Mg2Pd2Zn3 (C2/m, monoclinic) was studied in r²SCAN, where its width of hyperbolic range equals 0.00 eV and its mean interband ε2 from 800 to 2500 nm equals 32.

Within r2SCAN+rVV10, lutetium tritelluride (LuTe3) (Cmcm, orthorhombic) is found to have a width of hyperbolic range of 2.01 eV and a mean interband ε2 from 800 to 2500 nm of 17.